Calculated properties

## Al4NP2As (P3m1)
HSE results
calculated min. direct gap: 0.593 eV

## GaAl4AsSb4 (Imm2), at 1 GPa
r²SCAN results
calculated min. direct gap: 0.971 eV

## anti-ReO3 Cu3N, [001]–[110] shear strain: +3.6%
HSE results
calculated min. direct gap: 1.540 eV
ΔE vs. the undeformed cell: 1.276 meV atom⁻¹
shear stress τ: 0.818 GPa
observed: Cu3N (Pm-3m): smallest direct gap = 1.9 eV (direct Tauc gap, N-rich film sputtered in N2+Ar at 5.0 Pa, surface oxidised, transmission)

## C2H8ClNOSn (P-1)
r²SCAN+rVV10 results
calculated min. direct gap: 3.988 eV